First-principles data

Mo-Rh-Al compound MoRh3Al2 (P4/mmm), (110) face, slab thickness = 8.1 Å
functional: LDA
calculated energy gap: 0.0 eV

gold gallium antimonide (Au2Ga2Sb) (P63/mmc), (0001) face, slab thickness = 12.8 Å
functional: HSE06
calculated energy gap: 0.0 eV

W-Mo-Pt compound W3Mo3Pt2 (P-4m2)
functional: r2SCAN
calculated energy gap: 0.0 eV

Sr-Ag-Ga compound SrAg3Ga2 (C2/m), (100) face, slab thickness = 14.8 Å
functional: HSEsol
calculated energy gap: 0.0 eV

Sc6C2Bi3 (I4/mmm), (101) surface, 4.3 Å film
functional: LDA
calculated energy gap: 0.0 eV

magnesium copper phosphide (MgCu4P2) (P42/mnm), (001) face, slab thickness = 7.4 Å
functional: HSEsol
calculated energy gap: 0.0 eV

Pt-Ni compound Pt5Ni (Pm)
functional: HSE06
remark: doubtful
calculated energy gap: 0.0 eV

RuRh2Co2Al5 (Cm), (010) surface, 6.2 Å film
functional: HSE06
calculated energy gap: 0.0 eV

Mn-Pd-Ag-Au compound Mn2Pd3AgAu5 (Cm)
functional: HSE06
calculated energy gap: 0.0 eV

PtPd5GeSi2 (Amm2), (010) face, slab thickness = 5.6 Å
functional: HSE12s
calculated energy gap: 0.0 eV

niobium cobalt arsenide (Nb4CoAs) (P4/mcc), (101) face, slab thickness = 7.8 Å
functional: WC
calculated energy gap: 0.0 eV

Ag-In compound AgIn5, slab model of the (110) surface, thickness: approx. 9 Å
functional: LDA
calculated energy gap: 0.0 eV

calcium gallium nitride (Ca4Ga2N) (I41/amd)
functional: HISS
calculated energy gap: 0.0 eV

zirconium iron silicide (ZrFe4Si2) (P42/mnm), (001) face, slab thickness = 3.7 Å
functional: PBEsol+DMFT
calculated energy gap: 0.0 eV

SrLaIr2Ga2 (P-3m1)
functional: HSE06
calculated energy gap: 0.0 eV

Nb4Ir5 (I4/mmm)
functional: r2SCAN+SOC
calculated energy gap: 0.0 eV

Ta-Nb-Al compound TaNb2Al (P4/mmm), (110) face, slab thickness = 7.2 Å
functional: PBEsol
calculated energy gap: 0.0 eV

Ba-Sr-Ir-Ga compound BaSrIrGa (R3m)
functional: HSE06
calculated energy gap: 0.0 eV

Mo-Ni-Al compound MoNi2Al (P4/mmm), (110) face, slab thickness = 7.6 Å
functional: PBEsol
calculated energy gap: 0.0 eV

In4SbSe3 (I4/mmm), (100) face, slab thickness = 5.9 Å
functional: HSE06
calculated energy gap: 0.0 eV

Ru-Al compound RuAl3 (P42/mnm)
functional: mBJ
calculated energy gap: 0.2 eV

cesium rubidium sodium arsenide (Cs3RbNa2As2) (P3m1), (11-20) face, slab thickness = 5.4 Å
functional: HSE06
calculated energy gap: 0.4 eV

Ir-Pt compound IrPt (P4/nmm), (100) face, slab thickness = 6.8 Å
functional: HISS+SOC
calculated energy gap: 0.0 eV

CaMg2PBi (P3m1), (11-20) face, slab thickness = 8.9 Å
functional: PBEsol
calculated energy gap: 0.8 eV